{"formula": "Zn substituting for Cu at the Σ5 (310)[001] symmetric tilt grain boundary in θ-CuAl2", "case": "1.1 solute atoms per nm²", "xc": "r2SCAN", "remark": "not checked against measurements; may include another fault beside the boundary; the solute's site lies off the boundary plane", "E_seg at the most stable site vs. the same site type in bulk CuAl2 (negative if bound) [eV]": -0.02}